Computed values

ensemble Monte Carlo (on r2SCAN's valleys corrected by HSE06) gives LiGa2AsTe2 [Cmc2_1] (bands: hse06, direction: fastest, kelvin: 300, field: 100, length: 50) a mean velocity of electrons over their first 50 nm at 100 kV/cm of 1.64 10⁷ cm/s and an electron mobility along the field by Monte Carlo of 1600 cm²/(V s).
ensemble Monte Carlo (on r2SCAN's valleys corrected by HSE06) predicts that CdI [R3m] (bands: hse06, direction: fastest, kelvin: 300, field: 100, length: 50) has a mean velocity of electrons over their first 50 nm at 100 kV/cm of 1.06 10⁷ cm/s and an electron mobility along the field by Monte Carlo of 210 cm²/(V s).
ensemble Monte Carlo (on r2SCAN's valleys corrected by HSE06) gives the mercury zinc selenide HgZn3Se4 [I-42m] (bands: hse06, direction: fastest, kelvin: 300, field: 100, length: 50) a mean velocity of electrons over their first 50 nm at 100 kV/cm of 3.92 10⁷ cm/s and an electron mobility along the field by Monte Carlo of 1000 cm²/(V s).
ensemble Monte Carlo (on r2SCAN's valleys corrected by HSE06) gives GaSeCl [P3m1] (bands: hse06, direction: fastest, kelvin: 300, field: 100, length: 50) a mean velocity of electrons over their first 50 nm at 100 kV/cm of 1.83 10⁷ cm/s and an electron mobility along the field by Monte Carlo of 240 cm²/(V s).
ensemble Monte Carlo (on r2SCAN's valleys corrected by HSE06) gives stannite-type Ag2ZnSnS4 (bands: hse06, direction: fastest, kelvin: 300, field: 100, length: 50) a mean velocity of electrons over their first 50 nm at 100 kV/cm of 2.55 10⁷ cm/s and an electron mobility along the field by Monte Carlo of 760 cm²/(V s).
ensemble Monte Carlo (on r2SCAN's valleys corrected by HSE06) predicts that MgZnS2 [Cmmm] has a mean velocity of electrons over their first 50 nm at 100 kV/cm of 1.57 10⁷ cm/s and a drift velocity of electrons at 100 kV/cm of 1.71 10⁷ cm/s.
ensemble Monte Carlo (on r2SCAN's valleys corrected by HSE06, with an input set by hand) gives the lithium beryllium phosphide LiBeP [F-43m] (bands: hse06, direction: fastest, kelvin: 300, field: 100, length: 50, screening: 0.054, deformation: 0.71) (remark: with an input chosen by hand) a mean velocity of electrons over their first 50 nm at 100 kV/cm of 1.65 10⁷ cm/s and an electron mobility along the field by Monte Carlo of 780 cm²/(V s).
ensemble Monte Carlo (on r2SCAN's valleys corrected by HSE06) predicts that MgIn4P4Te [Imm2] (bands: hse06, direction: fastest, kelvin: 300, field: 100, length: 50) has a mean velocity of electrons over their first 50 nm at 100 kV/cm of 4.38 10⁷ cm/s and an electron mobility along the field by Monte Carlo of 2500 cm²/(V s).
ensemble Monte Carlo (on r2SCAN's valleys corrected by HSE06) predicts that LiZn2AlS4 [I-4] (bands: hse06, direction: fastest, kelvin: 300, field: 100, length: 50) has a mean velocity of electrons over their first 50 nm at 100 kV/cm of 1.46 10⁷ cm/s and an electron mobility along the field by Monte Carlo of 290 cm²/(V s).
ensemble Monte Carlo (on r2SCAN's valleys corrected by HSE06, with an input set by hand) gives Cd2GaAsS2 [Cmc2_1] (bands: hse06, direction: fastest, kelvin: 300, field: 100, length: 50, height: 1.34) (remark: with an input chosen by hand) a mean velocity of electrons over their first 50 nm at 100 kV/cm of 3.79 10⁷ cm/s and an electron mobility along the field by Monte Carlo of 1400 cm²/(V s).
ensemble Monte Carlo (on r2SCAN's valleys corrected by HSE06, with an input set by hand) gives the indium gallium selenide InGaSe3 [Cmc2_1] (bands: hse06, direction: fastest, kelvin: 300, field: 100, length: 50, height: 0.8) (remark: with an input chosen by hand) a mean velocity of electrons over their first 50 nm at 100 kV/cm of 1.89 10⁷ cm/s and an electron mobility along the field by Monte Carlo of 520 cm²/(V s).
ensemble Monte Carlo (on r2SCAN's valleys corrected by HSE06) gives half-Heusler LiMgP [F-43m] a mean velocity of electrons over their first 50 nm at 100 kV/cm of 1.25 10⁷ cm/s and a drift velocity of electrons at 100 kV/cm of 1.35 10⁷ cm/s.
ensemble Monte Carlo (on r2SCAN's valleys corrected by HSE06) gives Zn3TeSe2 [Imm2] (bands: hse06, direction: fastest, kelvin: 300, field: 100, length: 50) a mean velocity of electrons over their first 50 nm at 100 kV/cm of 3.51 10⁷ cm/s and an electron mobility along the field by Monte Carlo of 970 cm²/(V s).
ensemble Monte Carlo (on r2SCAN's valleys corrected by HSE06, with an input set by hand) predicts that K2NiF4-type Ba2SnO4 (bands: hse06, direction: fastest, kelvin: 300, field: 100, length: 50, height: 2.16) (remark: with an input chosen by hand) has a mean velocity of electrons over their first 50 nm at 100 kV/cm of 0.61 10⁷ cm/s and an electron mobility along the field by Monte Carlo of 82 cm²/(V s).
ensemble Monte Carlo (on r2SCAN's valleys corrected by HSE06) predicts that InGeS3 [P-31m] has a mean velocity of electrons over their first 50 nm at 100 kV/cm of 1.99 10⁷ cm/s and a drift velocity of electrons at 100 kV/cm of 1.15 10⁷ cm/s.